orthorhombic Ti2MoGe2Si4(001) slab (C222), 6.5 Å film
functional: PBEsol
surface energy: 2.20 J m-2

RhPt2Zn (I4/mmm), (100) surface, 5.8 Å film
functional: optPBE-vdW
remark: doubtful: it includes the strain energy of another functional's geometry
surface energy: 1.83 J m-2